Calculated properties

| formula | symmetry | method | density [g/cm³] | energy above competing phases [meV/atom] | cohesive energy [eV/atom] | states at Fermi level [per eV per atom] |
|---|---|---|---|---|---|---|
| CaRh2Si2 | I4/mmm | r2SCAN meta-GGA | 6.05 | -115 | 5.50 | 0.28 |